Computed values

formula & symmetry & system & method & remark & result \\
\hline
gallium mononitride & - & Mn incorporated on the Ga sublattice neighboring a N self-interstitial, charge 0, spin 5/2, about C1 symmetry, nucleus: N with 1 N at 1.30 Å, 1 Ga at 1.85 Å and 1 Mn at 1.89 Å, part of the defect, 1.89 Å from the atom with the most spin & DFT-HSE06 & a state with opposed spins is lower; not HSE06's ground state & ¹⁴N isotropic hyperfine coupling constant 3.83 MHz; dipolar hyperfine coupling T of ¹⁴N (A∥ = A$_{iso}$ + 2T) 7.22 MHz; ¹⁴N quadrupole coupling constant e²qQ/h -1.70 MHz; EFG asymmetry (V$_{xx}$ − V$_{yy}$)/V$_{zz}$ 0.65; Voronoi spin population of the atom 0.515 electrons; local s-channel spin population (PAW-sphere projection) 0.012 electrons \\
h-BN & P63/mmc & Mg on B's site next to interstitial H, at the measured lattice, charge +1, spin 1/2, about C1 symmetry, nucleus: N with 3 B at 1.44 to 1.45 Å, 2.42 Å from the atom with the most spin & PBEsol on HSE06 geometries & - & ¹⁴N isotropic hyperfine coupling constant 4.79 MHz; dipolar hyperfine coupling T of ¹⁴N (A∥ = A$_{iso}$ + 2T) 2.47 MHz; ¹⁴N quadrupole coupling constant e²qQ/h 0.42 MHz; Voronoi spin population of the atom 0.043 electrons \\
wurtzite AlN & P63mc & B on Al's site next to Ge on Al's site, charge 0, spin 1/2, about C1 symmetry, nucleus: N with 3 Al at 1.88 to 1.90 Å and 1 Ge at 1.95 Å, 1.95 Å from the atom with the most spin & PBEsol on HSE06 geometries & this charge is never the stable one & ¹⁴N isotropic hyperfine coupling constant 32.2 MHz; dipolar hyperfine coupling T of ¹⁴N (A∥ = A$_{iso}$ + 2T) 2.72 MHz; ¹⁴N quadrupole coupling constant e²qQ/h 1.57 MHz; Voronoi spin population of the atom 0.065 electrons \\